Computed values

formula	symmetry	case	functional	remark	isotropic ²⁷Al hyperfine coupling a [MHz]	axial ²⁷Al hyperfine coupling b (A∥ = a + 2b) [MHz]
wurtzite AlN	P63mc	Be on Al's site next to Ge on Al's site, charge -1, spin 1/2, about Cs symmetry, nucleus: Al with 4 N at 1.89 to 1.91 Å, 2.94 Å from the atom with the most spin, mean of 2 alike, the higher in isotropic coupling's size of 2 such	r2SCAN on HSE06 geometries	this charge is never the stable one; the isotropic part lacks core polarization	-10.9	1.61
α-Al2O3	R-3c	F on O's site next to N on O's site, charge +1, spin 1/2, about C1 symmetry, nucleus: Al with 4 O at 1.78 to 1.94 Å and 1 N at 1.88 Å, 1.88 Å from the atom with the most spin	PBEsol on HSE06 geometries	the isotropic part lacks core polarization	-26.3	1.24